First-principles data

At the LAK on r2SCAN geometries level, an In atom (with a share of the trapped electrons; neighbours O at 2.17, 2.17, 2.24, 2.27 and 2.33 Å; H at 2.38 Å; nearest metal In at 3.09 Å; 1.96 Å from the defect) at an O vacancy holding one H (charge -1; as H on metal; the missing O was bonded to 2 In and 2 Ga; nearest metals In at 1.6 Å, In at 2.0 Å, Ga at 2.2 Å, Ga at 3.0 Å and Ga at 3.3 Å) in amorphous In-Ga oxide (In:Ga = 2:1) (remark: such values missed their lab check, which had only other elements; a learned potential made the glass; it may ionize in a larger cell; metals trap two of the electrons, and in HSE06 such forms are almost never as stable as charge +1; includes a lasting rearrangement of the glass) shows a quadrupole coupling C_Q of ¹¹⁵In of 166 MHz and a field-gradient asymmetry η of 0.69.